Calculated properties

clean (-111) facet of m-HfO2, etch step *Hf + *OH + HCl(g) → *Hf-Cl + H2O(g) (HCl turning OH into H2O; once the site has reacted with 1 HCl), cell area 1.31 nm² by r2SCAN+rVV10 (remark: not checked against measurements) → adsorption energy before reaction (negative if bound) -0.56 eV, reaction energy from the separated reactants to the adsorbed products, before desorption -0.90 eV
bare silicon (001) wafer surface, 2×1 reconstructed, reaction AsH3(g) → AsH2* + H* (dissociative adsorption; AsH2 goes to the Si atom and H to the Ge atom) at neighbouring atoms of two dimers in one row (bare Si and bare Ge), surface supercell of 2.36 nm² by RPBE//r2SCAN+rVV10 (remark: not checked against measurements) → adsorption energy before reaction (negative if bound) -0.39 eV
otherwise H-covered Si(001)-2×1, reaction AsH3(g) → AsH2* + H* (dissociative adsorption) at neighbouring atoms of two dimers in one row (bare Si and bare Si), 2.36 nm² cell by ωB97M-V//r2SCAN+rVV10 (remark: not checked against measurements) → adsorption energy before reaction (negative if bound) -0.96 eV, energy of the product relative to the separated reactants -3.07 eV
amorphous SiO2 with a surface OH density of 4.1 nm⁻², reaction O-H* + SiH2(NEt2)2 → O-SiH(NEt2)2* + H2 (first ligand exchange), simulation cell of area 1.45 nm² by HSE06-D3(BJ)//r2SCAN+rVV10 (remark: not checked against measurements; one patch of a glass that a learned potential made) → reactant adsorption energy (negative if bound) -1.28 eV, net energy change from isolated reactants to isolated products -1.96 eV, E(separated products) − E(separated reactants) at the best site found -2.00 eV, reaction energy from isolated reactants to adsorbed products (before desorption) -2.03 eV, desorption energy of the gas-phase product 0.08 eV